LDA run on TaMo2ReS8 [Pmm2] finished: electron effective mass m* = 0.61 m_0
GGA-PBEsol run on ScInGa2O6 [P3m1], -0.5% equibiaxial strain in (0001) finished: electron effective mass m* = 0.24 m_0